Simulation summary

formula, space group, theory, result
orthorhombic La2PdPtZn4, Amm2, r2SCAN meta-GGA, principal EFG component V_zz at the Pt site 39.8 ×10²¹ V/m²; EFG asymmetry parameter η at the Pt site 0.12
monoclinic Rb3KAu2As2, Pm, r2SCAN+rVV10, principal EFG component V_zz at the Au site -51.6 ×10²¹ V/m²; EFG asymmetry parameter η at the Au site 0.09